DFT results

When CdCuO2 (P-4m2) is calculated with DFT-PBE, the bulk elastic modulus is 122 GPa. When trigonal YScInN$_{3}$ (#156) is calculated with DFT-PBE (remark: without LO-TO splitting), the maximum zone-center phonon frequency (no LO-TO splitting) is 573 1/cm.